Relaxed structures from a DFT study of the reaction CH2* → CH* + H* (decomposition of an adsorbed fragment; the group's H moves to a surface Ge atom that is bonded to its site) bridging neighbouring atoms of two dimers in one row (Si and Si) on otherwise clean Si0.5Ge0.5(001)-2×1, strained to the lattice of Si (−2.0%)

They can include metastable forms and reference structures, such as a clean host or a free molecule. Learned potentials proposed many of the starting structures, and made any amorphous part.

A slab (CGe56H34Si56), relaxed in r2SCAN+rVV10 with the first 64 atoms held:
147
Lattice="15.3748 0 0 0 15.3748 0 0 0 25" pbc="T T F"
H 1.922 0.803 6.033
H 5.766 0.766 6
H 9.609 0.803 6.033
H 13.453 0.766 6
H 1.922 3.04 6.033
H 9.609 3.04 6.033
H 5.766 3.078 6
H 13.453 3.078 6
H 1.922 4.647 6.033
H 5.766 4.647 6.033
H 9.609 4.61 6
H 13.453 4.61 6
H 1.922 6.884 6.033
H 5.766 6.884 6.033
H 9.609 6.921 6
H 13.453 6.921 6
H 1.922 8.453 6
H 5.766 8.453 6
H 9.609 8.453 6
H 13.453 8.491 6.033
H 13.453 10.728 6.033
H 1.922 10.765 6
H 5.766 10.765 6
H 9.609 10.765 6
H 1.922 12.335 6.033
H 5.766 12.335 6.033
H 9.609 12.297 6
H 13.453 12.335 6.033
H 1.922 14.571 6.033
H 5.766 14.571 6.033
H 9.609 14.609 6
H 13.453 14.571 6.033
Si 1.922 1.922 7.018
Ge 5.766 1.922 7.018
Si 9.609 1.922 7.018
Ge 13.453 1.922 7.018
Si 1.922 5.766 7.018
Si 5.766 5.766 7.018
Ge 9.609 5.766 7.018
Ge 13.453 5.766 7.018
Ge 1.922 9.609 7.018
Ge 5.766 9.609 7.018
Ge 9.609 9.609 7.018
Si 13.453 9.609 7.018
Si 1.922 13.453 7.018
Si 5.766 13.453 7.018
Ge 9.609 13.453 7.018
Si 13.453 13.453 7.018
Si 0 1.922 8.424
Ge 3.844 1.922 8.424
Si 7.687 1.922 8.424
Ge 11.531 1.922 8.424
Ge 0 5.766 8.424
Si 3.844 5.766 8.424
Ge 7.687 5.766 8.424
Ge 11.531 5.766 8.424
Ge 0 9.609 8.424
Si 3.844 9.609 8.424
Si 7.687 9.609 8.424
Si 11.531 9.609 8.424
Ge 0 13.453 8.424
Ge 3.844 13.453 8.424
Si 7.687 13.453 8.424
Si 11.531 13.453 8.424
Si 15.311 0.028 9.815
Ge 7.672 3.821 9.847
Ge 15.316 3.815 9.849
Si 3.899 3.873 9.801
Ge 3.822 7.678 9.805
Ge 7.662 7.709 9.84
Ge 11.572 7.696 9.822
Si 15.357 7.681 9.819
Si 0.003 11.536 9.811
Ge 3.87 11.514 9.82
Si 7.697 11.533 9.761
Si 11.587 11.55 9.751
Si 7.665 15.371 9.804
Si 11.567 3.859 9.861
Ge 11.516 15.333 9.883
Ge 3.84 15.368 9.885
Si 9.653 11.587 11.023
Si 1.843 0.027 11.147
Ge 1.97 3.809 11.141
Si 1.876 7.712 11.142
Si 9.629 7.67 11.124
Si 1.913 11.512 11.12
Ge 9.628 3.854 11.243
Si 9.527 15.321 11.213
Si 13.453 0.008 11.302
Si 13.424 3.83 11.324
Ge 5.758 3.855 11.349
Ge 5.721 7.667 11.313
Ge 13.493 7.69 11.312
Ge 5.819 11.563 11.265
Ge 13.479 11.554 11.26
Ge 5.797 15.351 11.349
Si 9.769 9.647 12.245
Si 1.913 1.893 12.525
Si 9.57 1.871 12.542
Ge 1.905 5.782 12.532
Si 1.936 9.625 12.465
Ge 1.895 13.447 12.496
Si 9.506 13.368 12.537
Si 13.422 1.916 12.7
Ge 9.561 5.866 12.672
Ge 5.718 9.627 12.709
Si 13.548 9.635 12.695
Si 13.494 13.479 12.706
Ge 5.713 1.916 12.83
Ge 13.461 5.742 12.812
Ge 5.783 5.789 12.874
Ge 5.815 13.417 12.874
Si 7.918 9.67 13.562
Ge 11.506 9.574 13.896
Ge 0.031 1.874 14.041
Si 0.131 9.551 13.989
Si 3.705 9.701 14.037
Ge 11.448 13.394 13.962
Ge 7.777 1.797 14.145
Si 3.674 1.993 14.087
Ge 11.445 2.043 14.072
Si 0.087 5.92 14.125
Si 3.733 13.273 14.079
Si 0.039 13.577 14.081
Ge 3.746 5.631 14.211
Ge 11.44 5.696 14.217
Si 7.824 13.36 14.247
Ge 7.716 6.045 14.415
Si 2.805 7.698 14.812
Si 0.956 11.574 14.778
Ge 10.489 -0.001 14.924
Si 0.947 3.899 14.852
Ge 2.844 15.305 14.89
Ge 8.718 3.888 15.045
Si 8.398 11.186 15.238
Si 8.449 8.282 15.323
Ge 10.826 11.444 15.256
Ge 10.865 7.772 15.381
Si 0.579 7.778 15.52
Si 8.224 15.276 15.636
Ge 0.463 0.007 15.693
Si 11.023 3.815 15.659
Ge 3.226 11.485 15.662
Ge 3.203 3.744 15.753
C 7.99 9.749 16.419
H 11.446 11.427 16.66
H 7.626 9.777 17.444

A slab (CGe56H34Si56), relaxed in r2SCAN+rVV10 with the first 64 atoms held:
147
Lattice="15.3748 0 0 0 15.3748 0 0 0 25" pbc="T T F"
H 1.922 0.803 6.033
H 5.766 0.766 6
H 9.609 0.803 6.033
H 13.453 0.766 6
H 1.922 3.04 6.033
H 9.609 3.04 6.033
H 5.766 3.078 6
H 13.453 3.078 6
H 1.922 4.647 6.033
H 5.766 4.647 6.033
H 9.609 4.61 6
H 13.453 4.61 6
H 1.922 6.884 6.033
H 5.766 6.884 6.033
H 9.609 6.921 6
H 13.453 6.921 6
H 1.922 8.453 6
H 5.766 8.453 6
H 9.609 8.453 6
H 13.453 8.491 6.033
H 13.453 10.728 6.033
H 1.922 10.765 6
H 5.766 10.765 6
H 9.609 10.765 6
H 1.922 12.335 6.033
H 5.766 12.335 6.033
H 9.609 12.297 6
H 13.453 12.335 6.033
H 1.922 14.571 6.033
H 5.766 14.571 6.033
H 9.609 14.609 6
H 13.453 14.571 6.033
Si 1.922 1.922 7.018
Ge 5.766 1.922 7.018
Si 9.609 1.922 7.018
Ge 13.453 1.922 7.018
Si 1.922 5.766 7.018
Si 5.766 5.766 7.018
Ge 9.609 5.766 7.018
Ge 13.453 5.766 7.018
Ge 1.922 9.609 7.018
Ge 5.766 9.609 7.018
Ge 9.609 9.609 7.018
Si 13.453 9.609 7.018
Si 1.922 13.453 7.018
Si 5.766 13.453 7.018
Ge 9.609 13.453 7.018
Si 13.453 13.453 7.018
Si 0 1.922 8.424
Ge 3.844 1.922 8.424
Si 7.687 1.922 8.424
Ge 11.531 1.922 8.424
Ge 0 5.766 8.424
Si 3.844 5.766 8.424
Ge 7.687 5.766 8.424
Ge 11.531 5.766 8.424
Ge 0 9.609 8.424
Si 3.844 9.609 8.424
Si 7.687 9.609 8.424
Si 11.531 9.609 8.424
Ge 0 13.453 8.424
Ge 3.844 13.453 8.424
Si 7.687 13.453 8.424
Si 11.531 13.453 8.424
Si 15.321 0.031 9.809
Ge 7.683 3.818 9.844
Ge 15.321 3.815 9.849
Si 3.904 3.873 9.799
Ge 3.81 7.68 9.802
Ge 7.673 7.716 9.841
Ge 11.551 7.71 9.837
Si 15.35 7.682 9.816
Ge 3.856 11.513 9.814
Si 7.709 11.525 9.769
Si 11.56 11.536 9.77
Si 15.363 11.534 9.81
Si 7.671 15.372 9.797
Si 11.583 3.853 9.85
Ge 11.531 15.337 9.873
Ge 3.843 15.37 9.882
Si 1.85 0.029 11.147
Ge 1.978 3.81 11.14
Si 1.867 7.707 11.144
Si 1.9 11.512 11.115
Si 9.638 11.514 11.087
Ge 9.65 3.83 11.222
Si 9.612 7.69 11.169
Ge 5.811 11.568 11.242
Si 9.542 15.323 11.191
Si 13.468 0.019 11.289
Si 13.432 3.839 11.323
Ge 5.768 3.857 11.339
Ge 5.719 7.667 11.292
Ge 13.491 7.689 11.311
Ge 13.466 11.546 11.265
Ge 5.802 15.366 11.34
Si 9.769 9.609 12.436
Si 1.922 1.895 12.524
Si 9.585 1.857 12.538
Ge 1.916 5.779 12.539
Si 1.917 9.627 12.459
Ge 1.899 13.445 12.49
Si 9.531 13.372 12.496
Ge 9.637 5.82 12.626
Si 13.431 1.923 12.694
Ge 5.661 9.632 12.679
Si 13.533 9.627 12.705
Si 13.512 13.493 12.682
Ge 5.728 1.926 12.83
Ge 13.449 5.744 12.814
Ge 5.787 5.799 12.848
Ge 5.797 13.421 12.84
Si 7.805 9.698 13.657
Ge 11.471 13.437 13.92
Ge 0.039 1.878 14.037
Si 0.12 9.548 13.992
Ge 11.556 9.472 14.016
Si 3.675 9.71 14.036
Ge 7.796 1.814 14.141
Si 3.688 2.003 14.085
Ge 11.461 2.077 14.074
Si 0.084 5.919 14.117
Si 3.733 13.279 14.072
Si 0.044 13.581 14.073
Ge 3.766 5.636 14.213
Ge 11.45 5.826 14.233
Si 7.826 13.415 14.16
Ge 7.768 6.044 14.312
Si 0.951 3.905 14.848
Si 2.804 7.694 14.809
Si 0.947 11.573 14.774
Ge 10.503 0.03 14.907
Ge 2.855 15.317 14.884
Ge 8.771 3.912 15.027
Si 8.825 8.065 15.247
Si 8.576 11.37 15.174
Ge 10.972 11.476 15.23
Si 0.581 7.772 15.516
Si 11.069 3.88 15.628
C 7.909 9.655 15.62
Si 8.231 15.28 15.625
Ge 0.475 0.01 15.688
Ge 3.22 11.497 15.663
Ge 3.211 3.749 15.753
Ge 11.191 7.765 15.771
H 6.882 9.589 15.984
H 11.495 11.541 16.671

A slab (CGe56H34Si56), relaxed in r2SCAN+rVV10 with the first 64 atoms held:
147
Lattice="15.3748 0 0 0 15.3748 0 0 0 25" pbc="T T F"
H 1.922 0.803 6.033
H 5.766 0.766 6
H 9.609 0.803 6.033
H 13.453 0.766 6
H 1.922 3.04 6.033
H 9.609 3.04 6.033
H 5.766 3.078 6
H 13.453 3.078 6
H 1.922 4.647 6.033
H 5.766 4.647 6.033
H 9.609 4.61 6
H 13.453 4.61 6
H 1.922 6.884 6.033
H 5.766 6.884 6.033
H 9.609 6.921 6
H 13.453 6.921 6
H 1.922 8.453 6
H 5.766 8.453 6
H 9.609 8.453 6
H 13.453 8.491 6.033
H 13.453 10.728 6.033
H 1.922 10.765 6
H 5.766 10.765 6
H 9.609 10.765 6
H 1.922 12.335 6.033
H 5.766 12.335 6.033
H 9.609 12.297 6
H 13.453 12.335 6.033
H 1.922 14.571 6.033
H 5.766 14.571 6.033
H 9.609 14.609 6
H 13.453 14.571 6.033
Si 1.922 1.922 7.018
Ge 5.766 1.922 7.018
Si 9.609 1.922 7.018
Ge 13.453 1.922 7.018
Si 1.922 5.766 7.018
Si 5.766 5.766 7.018
Ge 9.609 5.766 7.018
Ge 13.453 5.766 7.018
Ge 1.922 9.609 7.018
Ge 5.766 9.609 7.018
Ge 9.609 9.609 7.018
Si 13.453 9.609 7.018
Si 1.922 13.453 7.018
Si 5.766 13.453 7.018
Ge 9.609 13.453 7.018
Si 13.453 13.453 7.018
Si 0 1.922 8.424
Ge 3.844 1.922 8.424
Si 7.687 1.922 8.424
Ge 11.531 1.922 8.424
Ge 0 5.766 8.424
Si 3.844 5.766 8.424
Ge 7.687 5.766 8.424
Ge 11.531 5.766 8.424
Ge 0 9.609 8.424
Si 3.844 9.609 8.424
Si 7.687 9.609 8.424
Si 11.531 9.609 8.424
Ge 0 13.453 8.424
Ge 3.844 13.453 8.424
Si 7.687 13.453 8.424
Si 11.531 13.453 8.424
Si 15.316 0.028 9.815
Ge 7.673 3.817 9.848
Ge 15.319 3.816 9.846
Si 3.9 3.873 9.802
Ge 3.81 7.675 9.798
Ge 7.671 7.714 9.844
Ge 11.564 7.698 9.821
Si 15.345 7.684 9.823
Si 0.004 11.535 9.811
Ge 3.872 11.515 9.823
Si 7.699 11.533 9.765
Si 11.59 11.549 9.751
Si 7.67 15.371 9.802
Si 11.57 3.856 9.858
Ge 11.523 15.336 9.878
Ge 3.846 15.365 9.889
Si 9.657 11.581 11.026
Si 1.848 0.024 11.149
Ge 1.972 3.807 11.143
Si 1.867 7.709 11.14
Si 9.635 7.697 11.141
Si 1.912 11.51 11.121
Ge 9.63 3.85 11.239
Si 9.535 15.322 11.204
Si 13.457 0.007 11.3
Si 13.428 3.834 11.317
Ge 5.711 7.647 11.293
Ge 13.476 7.703 11.321
Ge 5.821 11.559 11.27
Ge 13.481 11.559 11.26
Ge 5.761 3.847 11.35
Ge 5.808 15.344 11.356
Si 9.761 9.673 12.294
Si 1.921 1.891 12.525
Si 9.579 1.866 12.544
Ge 1.902 5.781 12.533
Si 1.914 9.621 12.463
Ge 1.904 13.444 12.499
Si 9.541 13.372 12.525
Ge 9.569 5.855 12.645
Si 13.43 1.922 12.688
Ge 5.68 9.602 12.682
Si 13.504 9.647 12.709
Si 13.479 13.483 12.704
Ge 5.719 1.908 12.839
Ge 13.462 5.745 12.805
Ge 5.784 5.787 12.876
Ge 5.838 13.402 12.903
Si 7.865 9.629 13.546
Ge 0.036 1.875 14.035
Si 0.104 9.55 13.985
Si 3.683 9.694 14.031
Ge 11.487 9.762 13.985
Ge 11.449 13.294 13.985
Ge 7.783 1.76 14.147
Si 3.678 1.99 14.092
Ge 11.464 2.042 14.067
Si 0.08 5.924 14.126
Si 3.741 13.268 14.089
Si 0.034 13.578 14.071
Ge 3.744 5.632 14.213
Ge 11.428 5.717 14.187
Si 7.893 13.403 14.24
Ge 7.741 6.016 14.399
Si 0.945 3.902 14.849
Si 2.785 7.694 14.812
Si 0.941 11.572 14.769
Ge 2.849 15.302 14.894
Ge 10.552 15.339 14.877
Ge 8.734 3.856 15.033
Si 8.332 11.136 15.211
Ge 10.923 7.813 15.299
Si 8.513 8.286 15.3
Si 0.56 7.782 15.522
Si 11.033 3.827 15.634
Ge 0.465 0.005 15.687
Ge 3.209 11.476 15.658
Ge 10.97 11.505 15.662
Si 8.29 15.278 15.663
Ge 3.199 3.744 15.755
C 8.309 9.771 16.434
H 11.44 7.955 16.742
H 8.527 9.82 17.5
